At the DFT-LDA level, Li2GeSe3 (Cc) shows a hole mass (harmonic mean over directions) of 0.528 m_e.

At the GGA-PBEsol level, OsRuN$_{4}$ (P2/m, #10) (SL with (m, n) = (1, 1)) shows a bulk modulus of 365 GPa.

According to GGA-PBEsol, 3R-copper gallium oxide has an electron effective mass of 0.47 electron masses.

At the WC level, Mg$_{2}$CrMoN$_{4}$ (P-6m2, #187) (SL with (m, n) = (1, 1)) shows a calculated band gap of 0.00 eV.